Calculated properties

MACE-MPA-0 (machine-learned potential) gives a neutral Ta vacancy in a sheet of TaS2 (36-atom cell, S-rich) a formation energy of 0.15 eV. DFT-PBE predicts that a neutral Ta-on-Cr antisite in CrTaO$_{4}$ in Cmmm, orthorhombic (biaxially strained by -3% in the (001) plane (tetragonal {001}), cell of 24 atoms, relative to the elemental phases) has a formation energy of -0.57 eV. optB88-vdW gives a neutral Sr vacancy in SrRh2 in Fd-3m (24-atom cell, Sr-rich) (remark: doubtful: it includes the strain energy of another functional's geometry) a formation energy of 2.63 eV. MACE-MPA-0 (machine-learned potential) gives a neutral Ti-on-Nb antisite in TiNbC$_{2}$ in R-3m, rhombohedral (28 atoms per supercell, pure elements as reference) a formation energy of -0.67 eV. DFT (LDA) predicts that a neutral As vacancy in NaMnAs in P4/nmm (24-atom cell, from the pure elements) (remark: doubtful: it includes the strain energy of another functional's geometry) has a formation energy of 3.70 eV. DFT (LDA) predicts that a neutral As-on-Ga antisite (site 3 of 3) in GaAlAs2 in P1 (24-atom cell, from the pure elements) has a formation energy of 1.97 eV. WC gives a neutral missing Ag atom in SrAgAs in P6$_{3}$/mmc, hexagonal (24 atoms per supercell, pure elements as reference) (remark: doubtful: it includes the strain energy of another functional's geometry) a formation energy of 0.51 eV. MACE-MPA-0 (machine-learned potential) gives a neutral missing Si atom (site 1 of 7) in SnSi$_{7}$ in Cm, monoclinic (Si-rich environment, 32 atoms per supercell) a formation energy of 2.56 eV.